{"formula": "antipolar o-ZrO2 (Pbca) with 6.25% of cation sites occupied by Al and 6.25% by V", "case": "cell and ions relaxed to zero stress, single Zr28Al2V2O64 SQS cell", "xc": "r²SCAN+rVV10", "Q_Bader(Al), mean [e]": 2.60, "Q_Bader(Zr), mean [e]": 2.69, "Q_Bader(V), mean [e]": 2.34, "Q_Bader(O), mean [e]": -1.33}